With HSE06 hybrid DFT, we obtain for ordered In0.75Al0.25Sb0.25As0.75 in Pmm2, No. 25 (at 2 GPa) a V/N of 27.7 Å3/atom.
Calculations on intermetallic RhNi4Al5 in P4/mmm, No. 123 with LAK yield a theoretical band gap of 0.00 eV.
Calculations on potassium aluminum tin oxide (KAlSnO4) in I-4, No. 82 with SevenNet-0+D3(BJ) (machine-learned potential) yield a V/N of 17.9 Å3/atom.
With DFT (PBEsol), we obtain for tin lead germanide (SnPbGe2) in Pmc2_1, No. 26 (-1.6% biaxial strain in the (001) plane) a V/N of 29.3 Å3/atom.
Calculations on barium gallium oxide (Ba3Ga2O6) in I4/mmm, No. 139 with DFT-LDA yield a Debye temperature derived from elastic moduli of 380.7 K.
With r2SCAN meta-GGA, we obtain for Ba1 O6 Sr1 Ta1 Tl1 in F-43m, No. 216 a mass density of 7.993 g/cm^3, a mean distance to the closest neighbouring atom of 2.196 angstrom, a unit cell dimension a of 8.373 angstrom, a Sr–neighbour distance averaged over the 12 closest atoms of 2.963 angstrom and a Ba–neighbour distance averaged over the 12 closest atoms of 2.963 angstrom.
Calculations on ordered SrRu2SiAs0.5P0.5 in Amm2, No. 38 (-3% uniaxial strain along [010]) with HSE06 hybrid DFT yield a density of states N(E) averaged over approximately E_F ± 0.2 eV of 0.352 states/eV per atom and a uniaxial stress (tension positive) of -8.591 GPa.
Calculations on cesium palladium selenide (Cs2PdSe2) in Immm, No. 71 with WC yield an enthalpy of formation of -0.91 eV per atom.
Calculations on intermetallic Ca4AgZn in P4/mmm, No. 123 with r2SCAN meta-GGA yield an enthalpy of formation of -0.18 eV per atom.
With r2SCAN meta-GGA, we obtain for GaBP2 in P3m1 (-1% uniaxial strain along [1-100]) an average lateral strain of 0.159 %.
Calculations on Pb1 Rb2 S3 Se1 Th1 in Pm, No. 6 with HSE06 hybrid DFT yield a theoretical minimum direct band gap of 2.787 eV, a G_Hill of 20.88 GPa, a polycrystalline Young's modulus (Hill) of 52.57 GPa, a Poisson's ratio (Voigt–Reuss–Hill average) of 0.259, an isotropic aggregate V_P of 3.503 km s⁻¹ and a speed of sound (shear waves, polycrystal) of 1.999 km s⁻¹.
With rVV10, we obtain for I1 K2 O6 Y1 in Fm-3m, No. 225 a Poisson's ratio (Voigt–Reuss–Hill average) of 0.237, an isotropic aggregate V_P of 6.938 km s⁻¹, a speed of sound (shear waves, polycrystal) of 4.075 km s⁻¹ and a Debye temperature derived from elastic moduli of 552.8 K.
With r2SCAN meta-GGA, we obtain for ordered Ba0.5Sr0.5O4 in C2, No. 5 a Ba–neighbour distance averaged over the 14 closest atoms of 2.879 angstrom and a Sr–neighbour distance averaged over the 14 closest atoms of 2.836 angstrom.
With MGGAC, we obtain for NaLuPoTe in R-3m a theoretical band gap of 1.59 eV.
Calculations on barium magnesium telluride (Ba4MgTe5) in R-3m, No. 166 with r2SCAN meta-GGA yield a mass density of 5.015 g/cm^3, a mean distance to the closest neighbouring atom of 3.396 angstrom, a unit cell dimension a of 4.833 angstrom, a c-axis lattice parameter of 59.50 angstrom and an average of the 6 shortest interatomic distances from the Te site of 3.429 angstrom.
Calculations on potassium thallium indium oxide (K2TlInO4) in P2/m, No. 10 with DFT-LDA (remark: doubtful: it includes the strain energy of another functional's geometry) yield an enthalpy of formation of -1.65 eV per atom.
With r2SCAN meta-GGA, we obtain for Lu5C in R-3m a density of states N(E) averaged over approximately E_F ± 0.2 eV of 1.073 states/eV per atom, a G_Hill of 30.83 GPa, a polycrystalline Young's modulus (Hill) of 78.01 GPa, an elastic modulus C11 of 118.3 GPa, an elastic modulus C12 of 37.03 GPa and an elastic modulus C13 of 16.66 GPa.
Calculations on barium beryllium arsenide (BaBe2As2) in I4/mmm, No. 139 (on the lattice of BaBe2P2) with DFT (PBEsol) yield a density of states N(E) averaged over approximately E_F ± 0.2 eV of 0.067 states/eV per atom.
Calculations on intermetallic BaCa4Cd in P4/mmm, No. 123 with PET-OMAD-S (machine-learned potential) (remark: without LO-TO splitting) yield a top zone-centre optical mode of 160 cm-1.
Calculations on ordered FrBa0.5Sr0.5F3 in Fm-3m, No. 225 (+2% biaxial strain in the (111) plane) with DFT (PBEsol) yield a total energy per atom referenced to zero strain of 2.731 meV/atom and an average in-plane normal stress (+ tensile, − compressive) of 0.941 GPa.
With r2SCAN meta-GGA, we obtain for SrRuTeO6 in P312 a largest local magnetic moment (spin contribution) of 1.300 μ_B.
Calculations on Al1 P1 Se1 Te3 in P1, No. 1 with HSE06 hybrid DFT yield a V/N of 32.5 Å3/atom.
With mBJ, we obtain for Al3PAs2 in I-4m2 (remark: doubtful) a conduction-band effective mass of 0.37 m_e.
With r2SCAN meta-GGA, we obtain for barium oxide (BaO3) in Aea2, No. 41 (remark: doubtful: two programs disagree under PBEsol) a conduction-band effective mass of 1.31 m_e.